{"compound": "rhombohedral Ni7Mo6", "space_group": "R-3m, rhombohedral", "system": "(10-11) facet, d_slab = 8.0 Å", "method": "hybrid DFT (HSE06)", "DOS within ~0.2 eV of E_F [states/eV per atom]": 0.733}
{"compound": "Ir5Mn", "system": "(010)-oriented slab, thickness ~11 Å, Pt replacing the outermost Ir atoms", "method": "DFT (LDA)", "DOS within ~0.2 eV of E_F [states/eV per atom]": 0.983, "DOS spin polarization near E_F [%]": 34.90, "maximum site-projected spin moment [Bohr magnetons]": 2.588}